First-principles data

LAK on r²SCAN geometries gives an O atom (bonded to 1 In, 1 Ga and 1 Zn; 2.69 Å from the defect) at interstitial H (charge +1; as a hydroxyl; nearest metals Ga at 2.5 Å, Zn at 2.6 Å, Zn at 2.7 Å, In at 2.7 Å and Zn at 3.1 Å) in non-crystalline InGaZnO$_4$ (remark: such values missed their lab check; a learned potential made the glass) a ¹⁷O QCC (C_Q) of 4.82 MHz.